DFT results

Crystal & System & Method & Remark & Result \\
\hline
a shorted capacitor of wurtzite AlN (0001) between NiO2-ended LaNiO3(001) electrodes & 8 cation planes thick, cubic perovskite LaNiO3 strained to fit the film, single domain, at the interface that the polarization points toward & r2SCAN+rVV10 & not checked against measurements; an electrode reconstructed; an interface reacted & number of contacts from film Al to electrode O, normalized by interface area 12.0 per nm²; length of the shortest contact between aluminum in the film and oxygen in the electrode 1.81 angstrom; ⟨d⟩ of Al(film)–O(electrode) contacts 1.84 angstrom; number of contacts from film Al to electrode Ni, normalized by interface area 14.4 per nm²; length of the shortest contact between aluminum in the film and nickel in the electrode 2.47 angstrom; ⟨d⟩ of Al(film)–Ni(electrode) contacts 2.62 angstrom \\
thin-film AlN(0001) capacitor (wurtzite phase, IrO2-terminated SrIrO3(001) electrodes, short-circuited) & 8 cation planes thick, cubic perovskite SrIrO3 strained to fit the film, single domain, at the interface that the polarization points away from & r2SCAN+rVV10 & not checked against measurements; an electrode reconstructed; an interface reacted & number of contacts from film Al to electrode O, normalized by interface area 13.3 per nm²; length of the shortest contact between aluminum in the film and oxygen in the electrode 1.78 angstrom; ⟨d⟩ of Al(film)–O(electrode) contacts 1.81 angstrom; number of contacts from film N to electrode Ir, normalized by interface area 16.0 per nm²; length of the shortest contact between nitrogen in the film and iridium in the electrode 1.81 angstrom; ⟨d⟩ of N(film)–Ir(electrode) contacts 2.01 angstrom \\